formula  symmetry  case  method  longest F–neighbour distance in the first coordination sphere [Å]  strain perpendicular to the (100) plane [%]
SrMoF6  #12  biaxially strained by +0.75% in the (100) plane  PBEsol  1.973  -0.962